Computed values

Crystal & Space group & Functional & Remark & Atomic volume [Å³ per atom] \\
\hline
AlSe2Y3 & Immm & r2SCAN & - & 25.1 \\
Na3BaCa2Sb2Bi & Amm2 & PBEsol & - & 30.6 \\
Zr2V3Ir & R-3m & HSE06 & - & 16.3 \\
Cd5S3Se2 & Imm2 & PBEsol & - & 26.0 \\
Nb4Rh & R-3m & PBEsol & - & 16.6 \\
HfSi2Ta2Ti & Pmc21 & BEEF-vdW & - & 16.6 \\
RuCo3Ni3 & R3m & r2SCAN & doubtful & 11.3 \\
Fe4Ir3 & I4/mmm & r2SCAN & doubtful & 13.1 \\